TiAgAu (P4/nmm) / DFT (r2SCAN) / real part ε_1 of the complex permittivity for 633 nm light -9.6 / ε″(633 nm) 23